Calculated properties

WRuN2 in P3m1, neutral C interstitial, 32-atom cell, from the pure elements by DFT-PBEsol (remark: doubtful: it includes the strain energy of another functional's geometry) => E_form 4.74 eV